Calculated properties

compound, symmetry, theory, result
Pr2O2(CN2), P-3m1, r²SCAN, average on-site harmonic force constant for praseodymium 223 N/m; average on-site harmonic force constant for carbon 852 N/m; average on-site harmonic force constant for oxygen 164 N/m; average on-site harmonic force constant for nitrogen 476 N/m
LiSbF6, R-3, r²SCAN, average on-site harmonic force constant for lithium 44 N/m; average on-site harmonic force constant for antimony 826 N/m; average on-site harmonic force constant for fluorine 164 N/m